First-principles data

Crystal & Case & Functional & Remark & Principal ²⁷Al hyperfine value (smallest in size) [MHz] & Principal ²⁷Al hyperfine value (middle in size) [MHz] & Principal ²⁷Al hyperfine value (largest in size) [MHz] \\
\hline
w-AlN & nitrogen self-interstitial next to substitutional boron on the aluminum site, charge +1, spin 1, about Cs symmetry, nucleus: Al with 4 N at 1.84 to 2.02 Å, 2.02 Å from the atom with the most spin & HSE & the ground state is unsure; the isotropic part lacks core polarization & 0.10 & 0.81 & 7.10 \\